Calculated properties

| crystal | system | functional | remark | result |
|---|---|---|---|---|
| clean TiN(100) | Mo(CO)6 adsorbed on a full inhibitor layer of ethanethiol (bound by EtSH → C2H5S* + ½ H2; 5.0 per nm²), 1.78 nm² surface unit cell | rev-vdW-DF2//r2SCAN+rVV10 | not checked against measurements; its electronic state is in doubt | molecular adsorption energy (negative if bound) -0.31 eV |
| bare Mo(110) surface | reaction [C6H12BO2]* + MoO2Cl2 → Cl* + [C6H12BO2]MoO2Cl* at a full inhibitor layer of pinacolborane (bound by HBpin → BC6H12O2* + ½ H2; 2.6 per nm²), 10 Pa gas pressure, 1.54 nm² cell | transition-state theory on r2SCAN+rVV10 | not checked against measurements; from a constrained structure, not a true saddle; the top may be a constrained point on the way into the layer; with estimated vibrations | log10 of the reverse rate constant in s⁻¹ (400 °C) -17.5; log10 of the reaction probability per collision (400 °C) -5.7 |
| methyl-terminated amorphous SiO2 with residual OH (2.8 Si-CH3 and 1.4 OH per nm²), a model of SiOCH | reaction O-H* + Ir(MeCp)(chd) → O-Ir(chd)* + MeCpH (Ir(MeCp)(chd) = (1,3-cyclohexadiene)(methylcyclopentadienyl)iridium) at a full inhibitor layer of (dimethylamino)trimethylsilane (bound by SiMe3(NMe2) + H* → SiC3H9* + C2H7N; 0.7 per nm²), 10 Pa gas pressure, 1.45 nm² cell | transition-state theory on optB88-vdW//r2SCAN+rVV10 | not checked against measurements; one patch of a glass that a learned potential made; the slab may have a lower form; with estimated vibrations | log10 of the net rate per site in s⁻¹, ignoring competing reactions (150 °C) -11.2; log10 of the net rate per site in s⁻¹, ignoring competing reactions (250 °C) -8.6; log10 of the net rate per site in s⁻¹, ignoring competing reactions (350 °C) -7.2 |
| Cl-covered m-HfO2(-111) (terminal: 2.3 nm⁻², bridging: 6.9 nm⁻²) | reaction Cl* + aniline → NHPh* + HCl, 10 Pa gas pressure, 1.31 nm² cell | transition-state theory on HSE06-D3(BJ)//r2SCAN+rVV10 | r2SCAN+rVV10 missed its lab check on sticking probabilities; a lower path may exist; includes the strain of a crowded layer; the saddle may be that of another motion | log10 of the net rate per site in s⁻¹, ignoring competing reactions (150 °C) -10.6; log10 of the net rate per site in s⁻¹, ignoring competing reactions (250 °C) -8.9; log10 of the net rate per site in s⁻¹, ignoring competing reactions (350 °C) -7.7; log10 of the net rate per site in s⁻¹, ignoring competing reactions (450 °C) -6.9 |
| Cu(111) (clean) vs. a-HfO2 (6.7 OH nm⁻²) | initial uptake of (cyclopentadienyl)trimethoxohafnium with no inhibitor, precursor supplied at 10 Pa | transition-state theory on rev-vdW-DF2//r2SCAN+rVV10 (no better than guessing on published processes) | this method missed its lab check on sticking probabilities; first steps on ideal surfaces, not a film's selectivity; one patch of a glass that a learned potential made; the limits are for a further step that takes 1 s or no time; this approach missed its lab check on selectivity; uptake on HfO2 may be too high | lower limit of log10 of the uptake rate on Cu(111) over that on HfO2 (350 °C) -8.5 |
| bare W(110) surface | tetrakis(dimethylamido)hafnium adsorbed on a full inhibitor layer of butanethiol (bound by BuSH → C4H9S* + ½ H2; 6.1 per nm²), less one molecule per cell,, 10 Pa gas pressure, 1.48 nm² cell | transition-state theory on r2SCAN+rVV10 | not checked against measurements; the reference layer relaxed to a lower form; with estimated vibrations | log10 of the equilibrium fractional coverage by the intact molecule, ignoring reactions (250 °C) -9.7 |
| Si(100)-(2×1):NH2,H (one pair per dimer, NH2 confined to one side of the dimer row) | reaction Si-H* + RuO4 → Si-(RuO4·H)*, 1.18 nm² surface unit cell | rev-vdW-DF2//r2SCAN+rVV10 | r2SCAN+rVV10 missed its lab check on barriers; a lower path may exist | transition-state energy (relative to the separated reactants) -0.59 eV |
| amorphous Al2O3 with 7.2 F per nm² | bis(ethylcyclopentadienyl)ruthenium adsorbed, 1.11 nm² cell | transition-state theory on HSE06-D3(BJ)//r2SCAN+rVV10 | not checked against measurements; one patch of a glass that a learned potential made; the slab has a lower form | Arrhenius activation energy of molecular desorption (250 °C) 1.26 eV; log10 of the rate constant of molecular desorption in s⁻¹ (150 °C) 2.6; log10 of the rate constant of molecular desorption in s⁻¹ (250 °C) 5.5; log10 of the rate constant of molecular desorption in s⁻¹ (350 °C) 7.4; log10 of the rate constant of molecular desorption in s⁻¹ (450 °C) 8.8 |
| bare Ru(0001) surface | reaction Mn(EtCp)2 → Mn(EtCp)* + EtCp* (Mn(EtCp)2 = bis(ethylcyclopentadienyl)manganese), 10 Pa gas pressure, 1.01 nm² cell | transition-state theory on r2SCAN+rVV10 | this method missed its lab check on sticking probabilities; crowded by its periodic images; from a constrained structure, not a true saddle; the adsorbed molecule has a nearly broken bond; the gas's spin state is unsure; with estimated vibrations | log10 of the net rate per site in s⁻¹, ignoring competing reactions (150 °C) 4.2; log10 of the net rate per site in s⁻¹, ignoring competing reactions (250 °C) 4.2; log10 of the net rate per site in s⁻¹, ignoring competing reactions (350 °C) 4.1; log10 of the net rate per site in s⁻¹, ignoring competing reactions (450 °C) 4.1 |
| bare Cu(111) | reaction Ru(EtCp)(dmpd) → C14H19Ru* + H* (by C-H scission; Ru(EtCp)(dmpd) = (2,4-dimethylpentadienyl)(ethylcyclopentadienyl)ruthenium) at a full inhibitor layer of acetylacetone (enol) (bound by Hacac → C5H7O2* + ½ H2; 2.7 per nm²), less one molecule per cell,, 1.48 nm² cell, gas at 10 Pa | transition-state theory on optB88-vdW//r2SCAN+rVV10 | not checked against measurements; assumes that the H is carried off; the inhibitors move aside, over an unknown barrier; with estimated vibrations | log10 of the net rate per site in s⁻¹, ignoring competing reactions (150 °C) -5.2; log10 of the net rate per site in s⁻¹, ignoring competing reactions (250 °C) -4.3; log10 of the net rate per site in s⁻¹, ignoring competing reactions (350 °C) -3.8 |
| model of the native oxide film on cobalt, wurtzite CoO(0001) with bridging OH at a surface density of 5.7 nm⁻² | reaction MoCl5 → MoCl4* + Cl* at a full inhibitor layer of butylphosphonic acid (bound by BuPO3H2 → PC4H10O3* + H*; 2.8 per nm²), 10 Pa gas pressure, 1.40 nm² cell | transition-state theory on HSE06-D3(BJ)//r2SCAN+rVV10 | not checked against measurements; a product has no bond to the surface, and might desorb; from a constrained structure, not a true saddle; other bonds change too; the product can fall back, so it assumes a further step that takes 1 s; with estimated vibrations | log10 of the net rate per site in s⁻¹, ignoring competing reactions (250 °C) 0.3; log10 of the net rate per site in s⁻¹, ignoring competing reactions (400 °C) 0.3; log10 of the net rate per site in s⁻¹, ignoring competing reactions (550 °C) 0.1 |
| clean (111) face of CoSi2 exposing a Si-Co-Si triple layer | HfCl4 adsorbed on a full inhibitor layer of (dimethylamino)trimethylsilane (bound by SiMe3(NMe2) → SiC5H14N* + H*; 2.7 per nm²), 1.10 nm² surface unit cell | rev-vdW-DF2//r2SCAN+rVV10 | not checked against measurements | molecular adsorption energy (negative if bound) -0.32 eV |